clean β-Si3N4(10-10) surface, surface N atom (bonded to 2 Si; level with the surface's top heavy atom; one of 6 alike)
functional: PBEsol ΔSCF on r2SCAN+rVV10 geometries
remark: its lab check passed, but had no case like this
core-level N 1s binding energy (from the vacuum level, calibrated to one measured line): 401.17 eV
core-level N 1s binding-energy shift (relative to the substrate's own line): -2.49 eV

clean amorphous InGaZnO4 surface, N atom (bonded to H and 2 Si, and to Ga of the surface; donating an H bond to O) of intact adsorbed SiMe3(NHSiMe3), surface coverage 0.86 nm⁻²
functional: HSE06 ΔSCF on r2SCAN+rVV10 geometries
remark: its lab check passed, but had no case like this; one small patch, and a learned potential made the glass; a bond of the surface opens
core-level N 1s binding energy (from the vacuum level of the adsorbate-free surface, calibrated to one measured line): 404.70 eV

(101) surface of α-cristobalite SiO2 with a single-silanol density of 4.9 nm⁻², N atom (in H3N2Ru; bonded to 2 H, N and Ru) of the adsorbed product of the step O-Ru(C5H5)* + N2H4 → O-Ru(NHNH2)* + CpH (earlier: RuCp2 binds at O-H and loses Cp as CpH), surface coverage 0.61 nm⁻²
functional: PBEsol ΔSCF on r2SCAN+rVV10 geometries
remark: its lab check passed, but had no case like this; the product may have lower forms
core-level N 1s binding energy (from the vacuum level of the adsorbate-free surface, calibrated to one measured line): 407.41 eV

NH2/H-terminated AlN(10-10) (one NH2 on each top-layer Al, one H on each top-layer N), surface N atom (bonded to 3 Al, and to Al of the adsorbate; 1.7 Å below the adsorbate-free surface's top heavy atom) beside the adsorbed product of the step N-H* + AlMe2(OiPr) → N-AlMe(OiPr)* + CH4, surface coverage 1.08 nm⁻²
functional: HSE06 ΔSCF on r2SCAN+rVV10 geometries
remark: its lab check passed, but had no case like this; the product may have lower forms
core-level N 1s binding energy (from the vacuum level of the adsorbate-free surface, calibrated to one measured line): 401.04 eV
core-level N 1s binding-energy shift (relative to the substrate's own line): 0.10 eV

clean Mo(110), N atom (bonded to 2 C and Ta; one of 2 alike) of intact adsorbed Ta(NMe2)5, surface coverage 0.89 nm⁻²
functional: r2SCAN ΔSCF on r2SCAN+rVV10 geometries
remark: its lab check passed, but had no case like this; partly dissociated, with a bond stretched by over 18%; at best metastable, as a reacted form is lower; the hole is probably overscreened in this small cell; a charge-transfer final state, so the main line may lie higher
core-level N 1s binding energy (from the Fermi level, calibrated to one measured line): 397.97 eV

bare TiN(100), N atom (bonded to 2 H and C, and to Ti of the surface) of intact adsorbed BuNH2, coverage 0.86 per nm²
functional: PBEsol ΔSCF on r2SCAN+rVV10 geometries
remark: its lab check passed, but had no case like this; the hole is probably overscreened in this small cell
core-level N 1s binding energy (from the Fermi level, calibrated to one measured line): 400.70 eV
core-level N 1s binding-energy shift (relative to the substrate's own line): 3.26 eV

bare Si(100) p(2×2) surface with tilted dimers, N atom (bonded to 2 C and Si, and to Si of the surface) of intact adsorbed SiMe3(NMe2), surface coverage 0.85 nm⁻²
functional: PBEsol ΔSCF on r2SCAN+rVV10 geometries
remark: its lab check passed, but had no case like this
core-level N 1s binding energy (from the vacuum level of the adsorbate-free surface, calibrated to one measured line): 405.45 eV

amorphous HfO2 with 6.7 OH per nm², N atom (in C11H24HfN3; bonded to 2 C and Hf; one of 2 alike) of reacted HfCp(NMe2)3 (split into C9H17HfN2 (on O) and C2H7N (with H from the slab, with no bond to the surface)), coverage 0.84 per nm²
functional: r2SCAN ΔSCF on r2SCAN+rVV10 geometries
remark: its lab check passed, but had no case like this; one small patch, and a learned potential made the glass; other products may be lower
core-level N 1s binding energy (from the vacuum level of the adsorbate-free surface, calibrated to one measured line): 401.35 eV

H/Ru(0001) (1 ML, fcc hollow), N atom (in NH; bonded to H, and to 3 Ru of the surface) of reacted atomic N (turned into NH (with H from the slab, on Ru)), surface coverage 0.99 nm⁻²
functional: RPBE ΔSCF on r2SCAN+rVV10 geometries
remark: other products may be lower
core-level N 1s binding energy (from the Fermi level, calibrated to one measured line): 397.56 eV

clean Al(111), N atom (bonded to 2 H and C, and to Al of the surface) of intact adsorbed aniline, surface coverage 0.91 nm⁻²
functional: RPBE ΔSCF on r2SCAN+rVV10 geometries
remark: its lab check passed, but had no case like this
core-level N 1s binding energy (from the Fermi level, calibrated to one measured line): 400.77 eV

bare GaN (10-10) substrate, surface N atom (bonded to 3 Ga, and to Si of the adsorbate; 0.1 Å above the adsorbate-free surface's top heavy atom) beside reacted SiH2Cl2 (split into ClH2Si (on Ga and N) and Cl (on Ga)), surface coverage 1.01 nm⁻²
functional: r2SCAN ΔSCF on r2SCAN+rVV10 geometries
remark: its lab check passed, but had no case like this; other products may be lower
core-level N 1s binding energy (from the vacuum level of the adsorbate-free surface, calibrated to one measured line): 402.60 eV
core-level N 1s binding-energy shift (relative to the substrate's own line): 0.81 eV
initial-state part of the N 1s shift (relative to the substrate's own line): 0.44 eV
final-state (screening) part of the N 1s shift (relative to the substrate's own line): 0.37 eV

bare RuAl (110) substrate, N atom (bonded to 2 H and N, and to Ru of the surface; one of 2 alike) of intact adsorbed N2H4, surface coverage 1.00 nm⁻²
functional: r2SCAN ΔSCF on r2SCAN+rVV10 geometries
remark: its lab check passed, but had no case like this
core-level N 1s binding energy (from the Fermi level, calibrated to one measured line): 401.22 eV

bare NiAl(110), N atom (bonded to 2 C and Si, and to Al of the surface) of intact adsorbed SiH2(NMe2)2, coverage 1.08 per nm²
functional: PBEsol ΔSCF on r2SCAN+rVV10 geometries
remark: its lab check passed, but had no case like this
core-level N 1s binding energy (from the Fermi level, calibrated to one measured line): 399.45 eV

amorphous Al2O3 with 7.2 OH groups/nm², N atom (in C12H31N4W; bonded to 2 C and W; accepting an H bond from O) of reacted W(NtBu)2(NMe2)2 (turned into C12H31N4W (with H from the slab, on O)), surface coverage 0.45 nm⁻²
functional: r2SCAN ΔSCF on r2SCAN+rVV10 geometries
remark: its lab check passed, but had no case like this; one small patch, and a learned potential made the glass; the surface is metastable, as it has a lower form; other products may be lower
core-level N 1s binding energy (from the vacuum level of the adsorbate-free surface, calibrated to one measured line): 403.46 eV